Calculated properties

compound & symmetry & system & functional & remark & top zone-centre optical mode [1/cm] \\
\hline
CsAgF$_2$ & R$\bar{3}$m & in the RbAgF$_2$ lattice & PBEsol & without LO-TO splitting & 533 \\
InGa$_3$Te$_3$Se & P3m1 & under biaxial strain of -1.5% in the (0001) plane & r2SCAN+D3(BJ) & without LO-TO splitting & 294 \\
InSiCN & P3m1 & - & PBEsol & without LO-TO splitting & 804 \\
Y$_6$SbO$_{12}$ & R$\bar{3}$ & - & SevenNet-l3i5 (machine-learned potential) & without LO-TO splitting & 584 \\
SrCaPt$_3$Zn & R3m & -0.75% axial strain in the [1$\bar{1}$00] direction & MACE-MPA-0 (machine-learned potential) & without LO-TO splitting & 202 \\
IrAg$_2$CuAl$_4$ & P3m1 & +0.8% axial strain in the [11$\bar{2}$0] direction & r²SCAN & without LO-TO splitting & 378 \\
δ′-Ti2N & I41/amd & -1% biaxial strain in the (100) plane & PET-OMAD-S (machine-learned potential) & without LO-TO splitting & 680 \\
Ni$_2$SnO$_4$ & Fd$\bar{3}$m & in the Ni$_2$GeO$_4$ lattice & HSE06 & without LO-TO splitting & 828 \\
KMg4Bi3 & P4/mmm & - & PET-MAD-S 1.6+D3(BJ) (machine-learned potential) & without LO-TO splitting & 255 \\
SrCuSn & P6$_3$/mmc & - & PBEsol & without LO-TO splitting & 204 \\
CrB-type scandium monosilicide & - & 2.5 GPa & PBEsol & without LO-TO splitting & 413 \\
Cu2ZnGeTe4 & I-4 & +0.5% biaxial strain in the (110) plane & r²SCAN & without LO-TO splitting & 212 \\
RhAl3 & Pm-3n & - & PET-OMAD-S (machine-learned potential) & without LO-TO splitting & 562 \\
ScIrPtSn & I$\bar{4}$m2 & - & PET-MAD-S 1.6 (machine-learned potential) & without LO-TO splitting & 270 \\
Ba2Pd3P & Pmm2 & - & PET-OMat-S (machine-learned potential) & without LO-TO splitting & 294 \\
Co$_2$NiSi$_3$P$_6$ & C2 & under biaxial strain of +1.2% in the (010) plane & r²SCAN & without LO-TO splitting & 520 \\